Simulation summary

According to r2SCAN, kalsilite (AlKSiO4) (space group #173) has a formation energy of -3.02 eV per atom. Experimentally, it has a formation enthalpy of -2114.5 kJ/mol (kalsilite, 298 K).
According to r²SCAN+rVV10, TaO2F (space group Pmma) (no spin) has a volume of 14.9 Å³ per atom.
At the VASP (PBEsol) level, aluminum-doped 4H-SiC with a doping concentration of 10^20.7 cm⁻³, annealed at 1250 °C after growth at 2200 °C, an anion share of 0.9 and a hydrogen pressure of 10^−4 bar (remark: hydrogen from H2 or its compound with the anion, whichever gives it the lower chemical potential) shows a log10 of the holes per cm³ of 20.70, an acceptor level of 0.160 eV, a log10 of the solubility per cm³ of 20.69 and a supersaturation of 0.00860 eV.
At the r²SCAN+rVV10 level, Pd3Cs2P2 (space group #164) shows a net magnetic moment of 0.00 μB per atom.